{"formula": "Tl2AcNpSe4", "sg": "P2/m, no. 10", "xc": "r2SCAN+rVV10", "occupation n_6d per Np atom": 1.9, "occupation n_5f per Np atom": 4.2, "barycentre of the filled part of the Np 5f band referenced to the valence band edge Ev [eV]": -0.68, "occupation n_4p per Se atom": 4.5, "barycentre of the filled part of the Se 4p band referenced to the valence band edge Ev [eV]": -2.69}
{"formula": "V2O3", "sg": "P-1, no. 2", "xc": "r2SCAN+U", "occupation n_3d per V atom": 3.1, "barycentre of the filled part of the V 3d band referenced to the valence band edge Ev [eV]": -2.50, "occupation n_2p per O atom": 5.0, "barycentre of the filled part of the O 2p band referenced to the valence band edge Ev [eV]": -4.59}
{"formula": "BaCuH3", "sg": "Cmc2_1, no. 36", "xc": "r2SCAN", "occupation n_5p per Ba atom": 6.0, "barycentre of the filled part of the Ba 5p band referenced to the valence band edge Ev [eV]": -13.16, "occupation n_3d per Cu atom": 9.8, "barycentre of the filled part of the Cu 3d band referenced to the valence band edge Ev [eV]": -2.16, "occupation n_1s per H atom": 1.5, "barycentre of the filled part of the H 1s band referenced to the valence band edge Ev [eV]": -3.55}
{"formula": "Cu2MgSnSe4", "sg": "P-42m, no. 111", "xc": "r2SCAN", "occupation n_3d per Cu atom": 9.8, "DOS-weighted average of E − EF over occupied Cu 3d states [eV]": -1.76, "occupation n_5s per Sn atom": 1.4, "DOS-weighted average of E − EF over occupied Sn 5s states [eV]": -8.46, "occupation n_5p per Sn atom": 2.0, "occupation n_4p per Se atom": 4.9}